Mg3HgS4 (Pmn2_1, #31) by r2SCAN -> net magnetic moment 0.00 μB/atom
Cu2HgSiS4 (I-42m, #121) by HSE06 -> computed band gap 1.59 eV
LiNi2O4 (Imma, #74) by r2SCAN+U -> largest atomic moment 0.95 μB, magnetisation 0.18 T, lead of parallel spins over the best other order 3 meV per magnetic atom
Li8In3 (R-3m) by r2SCAN+rVV10 -> bulk modulus 27 GPa
Ca3AgSn3 (20-1) surface (C2/m, #12) by r2SCAN -> surface energy 0.55 J/m2
Zr2ZnN (P6_3/mmc, #194) by r2SCAN -> width of the hyperbolic range of photon energy 0.02 eV, chroma C* 4, lightness L* 75.4, redness a* 3, yellowness b* -3, least plasma energy over polarisations 2.80 eV
KSn (I41/acd) by AMSET without the carriers' screening of phonons (r2SCAN's bands fitted to HSE06's, with spin-orbit coupling) -> mobility of holes at 600 K by AMSET 7 cm²/(V s), peak power factor with holes at 600 K by AMSET 2.7 μW/(cm K²), Seebeck coefficient with 10¹⁹ holes per cm³ at 600 K by AMSET 356 μV/K, peak figure of merit with holes at 600 K for an assumed lattice 0.14, mobility of holes at 600 K by AMSET along the second-best axis 7 cm²/(V s), rate at which polar phonons scatter holes in the pure crystal at 600 K 212.4 per ps
CaGeO3 wollastonite (P-1) by r2SCAN -> lattice thermal conductivity in its best direction at 300 K by the Boltzmann equation in r2SCAN 3.08 W/(m K)
Ba2SnTe3 (Pnma, #62) by HSE06 -> computed band gap 1.29 eV
In5As3S3 (Cm, #8) by r2SCAN -> volume 28.1 Å³/atom
NiCuAl (110) surface (P4mm, #99), spin-unpolarized by r2SCAN -> work function 4.81 eV
hexagonal Y3Ge5 (P-62c, #190) by anisotropic Eliashberg theory in r2SCAN -> superconducting temperature by anisotropic Eliashberg theory in r2SCAN 0.0 K